| formula | symmetry | case | functional | remark | E_f [eV] | observed |
|---|---|---|---|---|---|---|
| MnLiAs | P4/nmm, no. 129 | Li_{As}^{×}, relative to the pure elements, supercell of 24 atoms | SevenNet-0 (machine-learned potential) | - | 2.47 | - |
| CrN | I4/mmm | neutral N vacancy, 32-atom cell, Cr-rich | MACE-MPA-0 (machine-learned potential) | - | -0.91 | - |
| ordered Sn0.2Si0.8C | R3m, no. 160 | V_{Si}^{×} (site 2 of 4), relative to the pure elements, supercell of 40 atoms | PBE | doubtful: it includes the strain energy of another functional's geometry | 6.71 | - |
| GeBi2Sb2Te7 | P3m1 | neutral Te vacancy (site 5 of 7), 36-atom cell, from the pure elements | LDA | - | 2.10 | - |
| Ta3HfC4 | R-3m, no. 166 | Hf_{Ta}^{×} (site 1 of 2), relative to the pure elements, supercell of 32 atoms | optB88-vdW | doubtful: it includes the strain energy of another functional's geometry | -0.78 | - |
| WGeSi | I4mm | neutral N interstitial, 27-atom cell, from the pure elements | PBE | doubtful: it includes the strain energy of another functional's geometry | 2.34 | - |
| ordered Ta0.5Nb0.5MoAl6 | Pmmm, no. 47 | V_{Al}^{×} (site 2 of 6), relative to the pure elements, supercell of 32 atoms | PBEsol | - | 1.24 | - |
| Ga5InAs6 | P31m, no. 157 | In_{Ga}^{×} (site 2 of 2), relative to the pure elements, supercell of 36 atoms | LDA | doubtful: it includes the strain energy of another functional's geometry | 0.31 | - |
| ordered Ga0.4Al0.6P0.6As0.4 | Cm, no. 8 | As_{Al}^{×} (next to 4 P), relative to the pure elements, supercell of 30 atoms | PBE+D3(BJ) | doubtful: it includes the strain energy of another functional's geometry | 2.57 | - |
| MoGeSi | I4mm | neutral Si-on-Mo antisite, 27-atom cell, from the pure elements | PET-OMat-S (machine-learned potential) | - | 4.12 | - |
| ordered GaP0.6As0.2Sb0.2 | Cm, no. 8 | V_{P}^{×} (site 2 of 3), relative to the pure elements, supercell of 30 atoms | LDA | doubtful: it includes the strain energy of another functional's geometry | 3.45 | - |
| In4Te3 | R-3m, no. 166 | V_{In}^{×} (next to 3 In and 3 Te), supercell of 28 atoms, under indium-rich conditions | RPBE | doubtful: it includes the strain energy of another functional's geometry | 0.23 | - |
| Al5CuMo2 | P4/mmm, no. 123 | V_{Al}^{×} (next to 6 Al, 2 Cu and 4 Mo), relative to the pure elements, supercell of 32 atoms | LAK | doubtful: it includes the strain energy of another functional's geometry | 3.28 | - |
| NiFe2 | I4/mmm, no. 139 | V_{Fe}^{×}, (001) biaxial strain ε = -0.5%, 27-atom cell, Fe-rich limit | PET-OMat-S (machine-learned potential) | - | 1.59 | - |
| ordered In0.25Ga0.75As | P-43m, no. 215 | As_{i}^{×}, relative to the pure elements, supercell of 32 atoms | PET-OMat-S (machine-learned potential) | - | 2.58 | - |
| Al4P2AsSb | R3m | neutral As-on-Al antisite (next to 4 P), 32-atom cell, from the pure elements | r2SCAN | - | 2.75 | - |
| ordered Sn0.125Si0.375Ge0.5 | Pmm2, no. 25 | Si_{Sn}^{×}, relative to the pure elements, supercell of 32 atoms | r2SCAN+rVV10 | doubtful: it includes the strain energy of another functional's geometry | -0.09 | - |
| Ga3PAsSb | P3m1, no. 156 | V_{As}^{×}, relative to the pure elements, supercell of 24 atoms | PBEsol | - | 2.44 | - |
| W3MoSe8 | Pmm2 | neutral W vacancy (site 1 of 3), 24-atom cell, from the pure elements | PBE+D3(BJ) | - | 4.85 | - |
| ordered Ta0.2Nb0.8N | P-6m2, no. 187 | Ta_{Nb}^{×} (site 1 of 2), relative to the pure elements, supercell of 40 atoms | PET-OMat-S (machine-learned potential) | - | -0.12 | - |
| HfZr2S6 | P-3m1 | neutral S vacancy (next to 1 Hf, 3 S and 3 Zr), 36-atom cell, from the pure elements | PBEsol | doubtful | -0.04 | - |
| AlNiCo | P3m1, no. 156 | Ni_{Co}^{×}, relative to the pure elements, supercell of 27 atoms | PET-OMat-S (machine-learned potential) | - | -0.25 | - |
| ZrSi2 | Cmcm, no. 63 | V_{Si}^{×} (next to 2 Si and 6 Zr), supercell of 30 atoms, under silicon-rich conditions | PBEsol | - | 1.45 | - |
| ordered W0.5Mo0.5S0.25Se1.75 | P3m1, no. 156 | Se_{W}^{×} (next to 6 Se), relative to the pure elements, supercell of 36 atoms | PBE | doubtful: it includes the strain energy of another functional's geometry | 4.92 | - |
| Ga5N2As3 | Cm | neutral Ga vacancy (next to 4 As), 30-atom cell, from the pure elements | MACE-MPA-0+D3(BJ) (machine-learned potential) | - | 1.58 | - |
| ordered In0.4Ga0.2Al0.4As | Cm, no. 8 | Ga_{Al}^{×} (site 2 of 2), relative to the pure elements, supercell of 30 atoms | PBEsol | doubtful | 0.27 | - |
| SnTiO4 | Pmn2_1, no. 31 | V_{Sn}^{×}, relative to the pure elements, supercell of 24 atoms | PBEsol | - | 11.48 | - |
| Cu3CdS4 | P3m1, no. 156 | V_{S}^{×} (site 4 of 4), relative to the pure elements, supercell of 32 atoms | PBE | doubtful: it includes the strain energy of another functional's geometry | 0.69 | - |
| Ge | Ia-3 | neutral Ge vacancy, 32-atom cell, from the pure elements | PET-OMat-S (machine-learned potential) | - | 1.32 | Ge (Fd-3m): vacancy formation energy 192.9 kJ/mol |
| Bi2O2Se | I4/mmm | neutral Se vacancy, 25-atom cell, from the pure elements | LDA | doubtful: it includes the strain energy of another functional's geometry | 2.55 | - |
| GeSb2S2Te2 | - | S_{Te}^{×} (next to 3 Sb) in a sheet, relative to the pure elements, supercell of 28 atoms | PBE | - | -0.18 | - |
| NbW2C2N | P3m1 | neutral C interstitial, 24-atom cell, from the pure elements | LDA | - | 4.17 | - |